compound, space group, case, functional, remark, result
NaCa2AsO, P4/mmm, -, LDA, without LO-TO splitting, highest zone-center phonon 478 cm⁻¹
SiGe, P-6m2, +1% biaxial strain in the (0001) plane, r²SCAN, -, "energy relative to the unstrained cell 2.672 meV/atom; mean in-plane stress, positive in tension 2.104 GPa"